Calculated properties

| Crystal | Symmetry | Method | Remark | Energy of formation [eV/atom] |
|---|---|---|---|---|
| Cu2LaLuO2S2 | No. 99 | SevenNet-0 (machine-learned potential) | - | -2.04 |
| As2Ba | No. 11 | LDA | doubtful: it includes the strain energy of another functional's geometry | -0.78 |
| AlO4Sb | No. 63 | r2SCAN | doubtful: two programs disagree under PBEsol | -2.09 |
| TaPd5 | Cmmm | SevenNet-l3i5 (machine-learned potential) | - | -0.41 |